r2SCAN predicts that ScRu₂Ge₂ (No. 139) has an ε′(633 nm) of 5.1 and an imaginary relative permittivity (2nk) at 633 nm of 18.
r2SCAN predicts that V₄W₃Mo (No. 47) has an ε′(633 nm) of 0.94 and an imaginary relative permittivity (2nk) at 633 nm of 26.
r2SCAN predicts that Y₂AgIn₂ (No. 38) has an ε′(633 nm) of 0.43 and an imaginary relative permittivity (2nk) at 633 nm of 16.
r2SCAN gives TiPd₈Al₂ (No. 71) an ε′(633 nm) of -2.2 and an imaginary relative permittivity (2nk) at 633 nm of 31.
r2SCAN predicts that Ca5MgGa6 (Immm) has an ε′(633 nm) of -12 and an imaginary relative permittivity (2nk) at 633 nm of 14.
r2SCAN predicts that Ir5Pd (Cmmm) has an ε′(633 nm) of -30 and an imaginary relative permittivity (2nk) at 633 nm of 38.
r2SCAN predicts that Sr3Pd7Al2 (R-3m) has an ε′(633 nm) of -5.4 and an imaginary relative permittivity (2nk) at 633 nm of 17.
r2SCAN gives Ti10In3Sb3 (P-62m) an ε′(633 nm) of -3.1 and an imaginary relative permittivity (2nk) at 633 nm of 19.
r2SCAN gives Mg₁₄InGa (No. 123) an ε′(633 nm) of -31 and an imaginary relative permittivity (2nk) at 633 nm of 13.
r2SCAN gives CuGa (No. 62) an ε′(633 nm) of -8.8 and an imaginary relative permittivity (2nk) at 633 nm of 39.
r2SCAN gives Cu₃Zn₁₃ (No. 38) an ε′(633 nm) of 0.01 and an imaginary relative permittivity (2nk) at 633 nm of 38.
r2SCAN gives La₂Zn₄Ga₃Si (No. 115) an ε′(633 nm) of 1.7 and an imaginary relative permittivity (2nk) at 633 nm of 29.